Computed values

According to hybrid DFT (HSE06), ScPtCo2 (P4/mmm, No. 123) (10 GPa) has a calculated bandgap of 0.00 eV. At the DFT-PBEsol level, Ba3Pb3Sr2Ta4O18 (P-6) shows an electron band mass of 1.14 m_e. According to DFT-PBEsol, K2RhO2F (P-3m1, No. 164) has a static dielectric constant κ of 8.3. At the hybrid DFT (HSE06) level, ordered Sr0.5Ca0.5RuGe (P4mm, No. 99) (remark: doubtful: it includes the strain energy of another functional's geometry) shows a formation enthalpy of -0.59 eV per atom. According to rVV10, WMo2STe3Se2 (Cm) (+3% biaxial strain in the (001) plane, other dimensions held) has a lowest q = 0 optical phonon frequency ν_opt (minus sign if imaginary) of 70.45 cm-1. At the DFT-PBEsol level, BaIn2 (Imma) shows a lattice parameter a of 5.212 Å, a lattice parameter b of 8.465 Å, a c lattice constant of 8.476 Å, a crystal density of 6.518 g cm⁻³ and a mean nearest-neighbour (NN) spacing of 3.147 Å. According to DFT (r2SCAN), Al2Si2O7 (C2/m, No. 12) has a volume per atom of 9.8 Å³ per atom. According to r²SCAN+SOC, Pt3Pd (I4/mmm) (+1.5% biaxial strain in the (001) plane) has a density of states N(E) averaged over approximately EF ± 0.2 eV of 1.593 states/eV per atom, a Fermi velocity averaged over the Fermi surface of 2.774 10⁵ m/s, an E_strain of 4.026 meV atom⁻¹ and a mean biaxial stress (tension positive) of 2.611 GPa.